DFT results

hydrogen-terminated Si0.5Ge0.5 (100) in the 2×1 reconstruction with singly capped dimer atoms, recoil ejection of SiH from the surface, kick 50° from the outward normal at a random open azimuth to the group SiH as a whole, which has 3 Si-Ge bonds to the surface and whose Si lies 1.47 Å below the highest atom, 1.22 nm² cell at 0 K by r2SCAN → mean length of its Si-Ge bonds to the surface (before the kick) 2.40 Å, Si-H bond length within the group (before the kick) 1.49 Å, total Bader charge of the group (before the kick) 0.30 e